{"formula": "Cd3Zn3S4Se2", "sg": "Cm", "xc": "Stillinger-Weber (force field)", "cell volume per atom [Å³/atom]": 23.2}